BN (F-43m), interstitial Ag by DFT-r2SCAN → distance between Ag and its nearest neighbor N in the +2 charge state 1.84 angstrom